crystal & system & functional & remark & reaction free energy (25 °C, 1 bar of each gas) [eV] & reaction free energy (400 °C, 1 bar of each gas) [eV] & reaction free energy (900 °C, 1 bar of each gas) [eV] \\
\hline
amorphous CaMgSi2O6 & reaction Mg-O + NH3 → Mg-NH2 + H-O of one molecule with one Mg-O bond, at one 1.99 Å bond picked as typical, with the attacked Mg bonded to 5 O, and the leaving O to 1 Si, 1 Mg and 1 Ca at angles of 101° and 114° to the bond & r2SCAN+rVV10 & this method missed its lab check on reaction energies; a learned potential made the glass; other bonds change too; the search is unsure in glasses with a metal; the product is barely a minimum & 2.36 & 2.99 & 3.77 \\